Calculations on CuBrCl4 (C2/c) with r2SCAN+rVV10 yield a calculated layer band gap of 0.46 eV.
Calculations on LaBiOSe2 (P4/nmm, No. 129) with DFT-HSE06 yield a calculated layer band gap of 1.09 eV.
Calculations on LiInSn2Cl6 (R3, No. 146) with DFT-HSE06 yield a calculated layer band gap of 3.97 eV.
Calculations on YPSe2S2 (P-1, No. 2) with DFT-HSE06 yield a calculated layer band gap of 2.68 eV.
Calculations on CaBiS2F (P4/nmm, No. 129) with DFT-HSE06 yield a calculated layer band gap of 1.16 eV.
With DFT-HSE06, we obtain for LaSe2I2 (P-1, No. 2) a calculated layer band gap of 2.17 eV.
Calculations on Sc2S3 (P-3m1, No. 164) with DFT-HSE06 yield a calculated layer band gap of 2.99 eV.
With DFT-HSE06, we obtain for CaSn3Cl8 (R-3m, No. 166) a calculated layer band gap of 3.59 eV.
With r2SCAN+rVV10, we obtain for Ga2Te5 (Cc, No. 9) a calculated layer band gap of 1.15 eV and a calculated layer band gap with spin-orbit coupling of 1.14 eV.
With DFT-HSE06, we obtain for AuAsSe (P21/c, No. 14) a calculated layer band gap of 1.37 eV.
With DFT-HSE06, we obtain for SmHoS2Br2 (Pmm2, No. 25) (remark: 4f levels left out) a calculated layer band gap of 3.84 eV.
Calculations on Ge2Sb2Te5 (P-3m1, No. 164) with DFT-HSE06 yield a calculated layer band gap of 0.59 eV.
With DFT-HSE06, we obtain for P2O3 (P21, No. 4) (layer: kind 2 of 2) a calculated layer band gap of 4.93 eV.
With r2SCAN+rVV10, we obtain for V2WS6 (C2/m, No. 12) a calculated layer band gap of 0.00 eV.
Calculations on TiS2 (P63/mmc, No. 194) with DFT-HSE06 yield a calculated layer band gap of 0.79 eV.
With r2SCAN+rVV10, we obtain for C20H18N4O15P2V4 (P-1, No. 2) a calculated layer band gap of 1.14 eV.
Calculations on LaSAt (R-3m) with r2SCAN+rVV10 yield a calculated layer band gap of 2.75 eV, a calculated layer least direct gap of 3.23 eV and a calculated layer band gap with spin-orbit coupling of 2.27 eV.
With DFT-HSE06, we obtain for SnGe2I6 (C2/m) a calculated layer band gap of 2.51 eV.
Calculations on InGaSn2S5 (Cmc21, No. 36) with DFT-HSE06 yield a calculated layer band gap of 2.34 eV.
With DFT-HSE06, we obtain for C26H22Bi2Br6S4 (P-1) a calculated layer band gap of 2.65 eV.
Calculations on Na2CaP2S6·8H2O (C2/c) with DFT-HSE06 yield a calculated layer band gap of 4.28 eV.
With DFT-HSE06, we obtain for TaMoS4 (Cmm2, No. 35) a calculated layer band gap of 0.70 eV.
With DFT-HSE06, we obtain for Yb(OH)2Cl (Pnma, No. 62) a calculated layer band gap of 4.04 eV.
With DFT-HSE06, we obtain for InSbTe3 (P21/m, No. 11) a calculated layer band gap of 0.18 eV.
With DFT-HSE06, we obtain for InSe2 (C2/m) a calculated layer band gap of 1.32 eV.
With DFT-HSE06, we obtain for RbInGe2Br8 (P-1) a calculated layer band gap of 3.45 eV.
Calculations on LiAuBr4 (P21/c, No. 14) with DFT-HSE06 yield a calculated layer band gap of 2.26 eV.
Calculations on RuSe2 (P21/m, No. 11) with r2SCAN+rVV10 yield a calculated layer band gap of 0.98 eV and a calculated layer least direct gap of 1.16 eV.
With DFT-HSE06, we obtain for C4H7LiO2 (P21/c) a calculated layer band gap of 6.65 eV.
Calculations on Mg2VCl6 (C2/m, No. 12) with DFT-HSE06 yield a calculated layer band gap of 4.63 eV.
Calculations on GdIrBr6 (C2) with DFT-HSE06 yield a calculated layer band gap of 3.51 eV.
Calculations on MoAs2O7 (P21/c, No. 14) with DFT-HSE06 yield a calculated layer band gap of 4.22 eV.